DFT results

| Compound | Symmetry | Case | Theory | Remark | γ_surf [J/m2] |
|---|---|---|---|---|---|
| AgAuPdLa | R3m | (11-20) slab, 4.6 Å slab | r2SCAN+SOC | doubtful: it includes the strain energy of another functional's geometry | 1.0 |
| MnCrVTi | F-43m | (1 1 0) slab, 4.1 Å slab | r2SCAN-L | doubtful: it includes the strain energy of another functional's geometry | 2.6 |